DFT results

* rhombohedral Ca2Ir5Ga2 [R-3m], (0001) slab: r2SCAN meta-GGA E_surf 1.78 J/m^2
* tetragonal BaSn2Bi [P4/mmm], (211) slab: r²SCAN+rVV10 (remark: perhaps lowered by a distortion) E_surf 0.39 J/m^2
* cubic BeAl2O4 [Fd-3m], (310) slab: r2SCAN meta-GGA (remark: may be polar) E_surf 2.07 J/m^2
* Ti3Ge [Cmcm], (111) surface: r2SCAN meta-GGA E_surf 1.99 J/m^2
* rhombohedral ScCrO3 [R3c], (01-12) slab: r2SCAN meta-GGA E_surf 1.54 J/m^2
* fluorite-type PtIn2, (331) slab: r2SCAN meta-GGA E_surf 0.97 J/m^2
* trigonal NaGe10MoTe8Se4 [P3m1], (10-12) slab: r²SCAN+rVV10 E_surf 0.39 J/m^2
* trigonal ordered Ga0.25Al0.75P [P3m1], (01-16) slab: r2SCAN meta-GGA E_surf 1.12 J/m^2
* cubic Y2Zr2O7 [Fd-3m], (111) slab: DFT (PBEsol) (remark: may be polar) E_surf 1.31 J/m^2
* UCoGa5 [P4/mmm], (001) surface: r2SCAN meta-GGA E_surf 1.41 J/m^2
* olivine-type Ca2GeS4, (100) slab: r2SCAN meta-GGA E_surf 0.58 J/m^2
* monoclinic La15CuO24 [C2], (21-1) slab: r2SCAN meta-GGA (remark: may be polar) E_surf 0.76 J/m^2
* cubic Ti3N4 [Pm-3m], (110) slab: r2SCAN meta-GGA E_surf 1.16 J/m^2
* Ca7Mg2Sb2Te6 [R-3m], (01-15) surface: r²SCAN+rVV10 E_surf 0.60 J/m^2
* monoclinic HfAs2O7 [C2], (201) slab: r2SCAN meta-GGA E_surf 0.90 J/m^2
* tetragonal Fe5Pt4Au [P4/nmm], (001) slab: r2SCAN meta-GGA E_surf 0.87 J/m^2
* orthorhombic LuCoGeO5 [Pbam], (201) slab, NM calculation: r2SCAN meta-GGA E_surf 1.63 J/m^2
* tetragonal Ni7Pt4Zn2In3N2 [P4/mmm], (100) slab, NM calculation: r2SCAN meta-GGA E_surf 1.46 J/m^2
* tetragonal CsCuMoS4 [I-4], (100) slab: r2SCAN meta-GGA E_surf 0.11 J/m^2
* tetragonal Pd2AuIn [I4/mmm], (111) slab: r2SCAN meta-GGA E_surf 1.29 J/m^2
* tetragonal TlInCl2 [P4mm], (112) slab: r²SCAN+rVV10 E_surf 0.30 J/m^2
* orthorhombic Sc4TaN5 [Immm], (010) slab: r2SCAN meta-GGA E_surf 1.44 J/m^2
* SrLaAlTiO6 [P4mm], (102) surface: r2SCAN meta-GGA E_surf 1.51 J/m^2
* hexagonal K7AsTeS [P6_3mc], (20-21) slab: r²SCAN+rVV10 (remark: may be polar) E_surf 0.31 J/m^2
* MgBeSn2P4 [I-4], (100) surface: r2SCAN meta-GGA E_surf 0.94 J/m^2
* monoclinic CuGa15As15At [Cm], (100) slab: r2SCAN meta-GGA E_surf 0.50 J/m^2
* rhombohedral Cs6PdI4 [R-3c], (01-12) slab: r²SCAN+rVV10 E_surf 0.20 J/m^2
* Tl4SeCl2 [I-42d], (103) surface: r²SCAN+rVV10 E_surf 0.30 J/m^2
* orthorhombic Cu2CdSiS4 [Pmn2_1], (120) slab: r²SCAN+rVV10 E_surf 0.46 J/m^2
* trigonal Ba24Ir(BO3)8P7 [P-3m1], (10-11) slab: r2SCAN meta-GGA (remark: may be polar) E_surf 0.92 J/m^2
* rhombohedral LaPt3Au2 [R3m], (0001) slab: r2SCAN meta-GGA E_surf 1.23 J/m^2
* tetragonal TiV2Ru2 [I4/mmm], (110) slab: r2SCAN meta-GGA E_surf 2.71 J/m^2